Calculated properties

Within r2SCAN, indium-site thallium in wolframite indium niobate (substitution level 1/4) is found to have a lattice constant a of 4.889 Å, a lattice constant b of 5.824 Å, a lattice constant c of 5.173 Å, a mean distance from the doped site to its 6 nearest neighbours of 2.244 Å and a change in volume per atom of 1.457 %.

Within PBEsol, a (010) slab of tungsten iridium oxide (WIrO₄) (Cmmm) (film 13.4 angstroms in thickness) is found to have a surface energy of 1.0 J/m2.

C substituting for As (next to 2 Al and 2 Ga) in Ga5Al3As2Sb6 (Pm) (1 in 4) was studied in r2SCAN+D3(BJ), where its theoretical gap between filled and empty levels equals 0.000 eV.

Within r2SCAN+rVV10, Ru substituting for Co (site 1 of 3) in La2Co5B4 (Fmmm) (1 in 15) is found to have a density of states within about 0.4 eV of the Fermi level of 0.361 states/eV per atom.